Computed values

DFT (r2SCAN) predicts that B19 RhMo has a Mo 4d PDOS per atom integrated over occupied states of 5.2, a mean energy of the filled molybdenum 4d states measured from the Fermi level of -2.57 eV, a Rh 4d PDOS per atom integrated over occupied states of 8.1 and a mean energy of the filled rhodium 4d states measured from the Fermi level of -3.14 eV.
r2SCAN+U predicts that monoclinic SnMn$_3$O$_6$ in Pc has an O 2p PDOS per atom integrated over occupied states of 5.1 and an occupied O 2p band center relative to the valence band maximum of -3.69 eV.
r2SCAN+rVV10 predicts that monoclinic Sn$_2$(OH)$_2$Cl$_6$·5H$_2$O in C2/c has a Sn 5s PDOS per atom integrated over occupied states of 0.9, an occupied Sn 5s band center relative to the valence band maximum of -7.30 eV, a Sn 5p PDOS per atom integrated over occupied states of 1.0, an occupied Sn 5p band center relative to the valence band maximum of -3.35 eV, an O 2p PDOS per atom integrated over occupied states of 5.0 and an occupied O 2p band center relative to the valence band maximum of -3.68 eV.
r2SCAN+U gives CrNbO4 in Pbcn a Cr 3d PDOS per atom integrated over occupied states of 4.1, an occupied Cr 3d band center relative to the valence band maximum of -2.23 eV, a Nb 4d PDOS per atom integrated over occupied states of 2.5, an occupied Nb 4d band center relative to the valence band maximum of -4.56 eV, an O 2p PDOS per atom integrated over occupied states of 4.9 and an occupied O 2p band center relative to the valence band maximum of -3.39 eV.
r2SCAN+rVV10 predicts that Ca3SnBi4 in Pmn21 has a Sn 5s PDOS per atom integrated over occupied states of 1.7, a mean energy of the filled tin 5s states measured from the Fermi level of -6.74 eV, a Sn 5p PDOS per atom integrated over occupied states of 2.8, a Bi 6s PDOS per atom integrated over occupied states of 1.9, a mean energy of the filled bismuth 6s states measured from the Fermi level of -10.70 eV and a Bi 6p PDOS per atom integrated over occupied states of 3.9.
DFT (r2SCAN) gives tetragonal PdEuGe$_3$ in I4mm a Ge 4s PDOS per atom integrated over occupied states of 1.4, a mean energy of the filled germanium 4s states measured from the Fermi level of -8.53 eV, a Ge 4p PDOS per atom integrated over occupied states of 2.6 and a mean energy of the filled germanium 4p states measured from the Fermi level of -3.51 eV.
DFT (r2SCAN) gives tetragonal Cu$_3$Pd$_4$Fe in P4/mmm a Fe 3d PDOS per atom integrated over occupied states of 6.3, a mean energy of the filled iron 3d states measured from the Fermi level of -3.97 eV, a Pd 4d PDOS per atom integrated over occupied states of 9.4, a mean energy of the filled palladium 4d states measured from the Fermi level of -3.01 eV, a Cu 3d PDOS per atom integrated over occupied states of 9.8 and a mean energy of the filled copper 3d states measured from the Fermi level of -2.19 eV.
DFT (r2SCAN) predicts that indium β-alumina (Al$_{11}$InO$_{17}$) has an In 5s PDOS per atom integrated over occupied states of 1.8, an occupied In 5s band center relative to the valence band maximum of -1.21 eV, an In 5p PDOS per atom integrated over occupied states of 0.4, an occupied In 5p band center relative to the valence band maximum of -3.05 eV, an Al 3p PDOS per atom integrated over occupied states of 0.7 and an occupied Al 3p band center relative to the valence band maximum of -5.20 eV.